* Au4Mg3In5 [P-43m, no. 215]: HISS volume 23 A^3/atom